Calculations on ZrSnMoSe6 (zirconium tin molybdenum selenide) [P-31c, No. 163] with optB88-vdW (remark: doubtful: it includes the strain energy of another functional's geometry) yield an alloy formation enthalpy from the P-31c parent compounds ZrSn2Se6 and ZrMo2Se6 of -2.202 meV per atom.